DFT results

| formula | system | functional | remark | result |
|---|---|---|---|---|
| amorphous SiO2 with 4.1 OH per 100 Å² of surface | reaction [C8H17O3P]H* + Ru(EtCp)2 → [C8H17O3P]Ru(EtCp)* + EtCpH (Ru(EtCp)2 = bis(ethylcyclopentadienyl)ruthenium) at a full inhibitor layer of octylphosphonic acid (bound by OctPO3H2 + OH* → PC8H18O3* + H2O; 4.1 per nm²), less one molecule per cell,, 1.45 nm² supercell | optB88-vdW//r²SCAN+rVV10 | not checked against measurements; one patch of a glass that a learned potential made; the reference layer relaxed to a lower form; the slab has a lower form | reaction energy (from the separated reactants to the adsorbed products) 1.45 eV |
| Ru(0001) with a (2×2) overlayer of 0.25 ML O in hcp hollow sites | reaction Ru(EtCp)2 → C14H17Ru* + H* (by C-H scission, on the surface's metal atoms; Ru(EtCp)2 = bis(ethylcyclopentadienyl)ruthenium) at a full inhibitor layer of aniline (bound by aniline → C6H6N* + ½ H2; 4.0 per nm²), less one molecule per cell,, cell footprint 1.76 nm², gas pressure set to 10 Pa | transition-state theory on r²SCAN+rVV10 | not checked against measurements; with estimated vibrations | Arrhenius activation energy of the reaction from the adsorbed state (250 °C) 0.91 eV; log10 of the prefactor of the reaction from the adsorbed state in s⁻¹ (250 °C) 14.1; log10 of the rate constant of the reaction from the adsorbed state in s⁻¹ (250 °C) 5.3; log10 of the reverse rate constant in s⁻¹ (250 °C) 11.0; log10 of the reaction probability per collision (250 °C) -5.7 |
| chlorinated monoclinic HfO2(-111), with 2.3 terminal Cl and 6.9 bridging Cl per nm² | reaction Cl* + RuO4 → RuO4Cl* (bound by one of its O in the place of that Cl), 1.31 nm² cell, gas at 10 Pa | transition-state theory on optB88-vdW//r²SCAN+rVV10 | r2SCAN+rVV10 missed its lab check on sticking probabilities; includes the strain of a crowded layer | Arrhenius activation energy of the reaction from the adsorbed state (250 °C) 1.11 eV; log10 of the rate constant of the reaction from the adsorbed state in s⁻¹ (250 °C) 0.3; log10 of the reverse rate constant in s⁻¹ (250 °C) 9.9; log10 of the forward rate per site in s⁻¹, ignoring the reverse reaction (250 °C) -7.7 |
| TiN(111) covered by a complete O layer continuing the N sublattice, with H on one third of the O atoms | reaction O-H* + Hf(NMe2)4 → O-Hf(NMe2)3* + HNMe2 (Hf(NMe2)4 = tetrakis(dimethylamido)hafnium) at a full inhibitor layer of 3-hexyne (bound by hexyne + H* → C6H11*; 3.1 per nm²), less one molecule per cell,, 1.62 nm² supercell | rev-vdW-DF2//r²SCAN+rVV10 | not checked against measurements; from a constrained structure, not a true saddle | transition-state energy (relative to the separated reactants) 1.24 eV; activation barrier (from the adsorbed state) 1.78 eV |
| clean W(110) surface | MoCl5 adsorbed on a full inhibitor layer of pinacolborane (bound by HBpin → BC6H12O2* + ½ H2; 2.7 per nm²), 1.48 nm² supercell | r²SCAN+rVV10 | not checked against measurements; it binds more strongly between the inhibitors; the adsorbed precursor is ionized, so this holds only at about one per cell | molecular adsorption energy (negative if bound) -2.22 eV |
| clean Cu(100) surface | reaction MoCl5 → MoCl4* + Cl* at a full inhibitor layer of butanethiol (bound by BuSH → C4H9S* + ½ H2; 5.9 per nm²), 1.01 nm² supercell | rev-vdW-DF2//r²SCAN+rVV10 | not checked against measurements; an unconfirmed saddle; the adsorbed precursor is ionized, so this holds only at about one per cell | activation barrier (from the adsorbed state) 2.23 eV |